DFT results

At the PBE+D3(BJ) level, ZrCl3 (No. 193) (+2% biaxial (11-20) strain at constant perpendicular cell length) shows an elastic strain energy of 3.480 meV atom⁻¹ and a direction-averaged in-plane stress σ_ip (positive for tension) of 1.152 GPa.